Simulation summary

When SnO (P4/nmm) is measured, the ionisation energy is 4.65 eV (film, p-type, measured in air, photoelectron spectroscopy in air). A sheet of α-SnO (P4/nmm) (3 layers) was studied in optB88-vdW, where its ionization energy equals 4.4 eV.
The (100) surface of TiNiSi2 (Pmn21) (5.7 Å film) was studied in LDA, where its work function equals 4.6 eV.